## Hf3As2S4 (P-3m1, no. 164)
r2SCAN+rVV10 results
magnetic moment: 0.00 μB per atom

## lithium hydroxide (P4/nmm, no. 129)
r²SCAN results
magnetic moment: 0.00 μB per atom

## K2Sr3Si8 (R-3m, no. 166)
r²SCAN results
magnetic moment: 0.00 μB per atom

## Sc2NiB2 (Pmmm)
PBE results
magnetic moment: 0.00 μB per atom

## AgNi3O2F6 (P-3m1, no. 164)
r²SCAN results
remark: the magnetic order is undecided
magnetic moment: 0.08 μB per atom

## EuOs4B4 (P4_2/nmc, no. 137)
PBE results
magnetic moment: 0.00 μB per atom

## europium orthosilicate (C2/m, no. 12)
r²SCAN results
magnetic moment: 2.00 μB per atom
measured: Eu2SiO4 (orthorhombic, Pnma): saturation moment per atom 1.86 μB (single crystal, 0 K)

## Fe2UO6 (P-31m, no. 162)
r2SCAN+U results
magnetic moment: 0.00 μB per atom

## TlScAlF7 (P2_1, no. 4)
r2SCAN+rVV10 results
magnetic moment: 0.00 μB per atom

## nickel hydride (Pm-3m, no. 221)
PBE results
magnetic moment: 0.11 μB per atom

## TaMo2N3 (Pmn21)
PBE results
magnetic moment: 0.00 μB per atom

## KCr2F6 (P2_1/c, no. 14)
r2SCAN+U results
remark: the magnetic order is undecided
magnetic moment: 0.78 μB per atom

## Fe3Cl8 (P3121)
r2SCAN+U+rVV10 results
magnetic moment: 0.00 μB per atom

## AgLuS2 (I41md)
PBE results
magnetic moment: 0.00 μB per atom

## Ba(BF4)F (Pmn2_1, no. 31)
PBE results
magnetic moment: 0.00 μB per atom

## KAlS2 (I-4m2)
PBE results
magnetic moment: 0.00 μB per atom

## Tl2FeVS4 (P4_222, no. 93)
HSE06 results
magnetic moment: 0.00 μB per atom

## Rb2LiScF6 (Fm-3m, no. 225)
r2SCAN+rVV10 results
magnetic moment: 0.00 μB per atom

## Ti2VRu4Si (P4/mmm, no. 123)
r²SCAN results
magnetic moment: 0.00 μB per atom

## silver tantalate (Pnma, no. 62)
HSE06 results
magnetic moment: 0.00 μB per atom

## ScFe4B8 (Immm, no. 71)
r²SCAN results
remark: the magnetic order is undecided
magnetic moment: 0.00 μB per atom

## Mn10Ir16P3 (I4/mmm, no. 139)
r²SCAN results
magnetic moment: 0.00 μB per atom

## LiCuNiF6 (R-3, no. 148)
r2SCAN+rVV10 results
magnetic moment: 0.00 μB per atom

## ZnRu2O4 (Fd-3m, no. 227)
r²SCAN results
magnetic moment: 0.29 μB per atom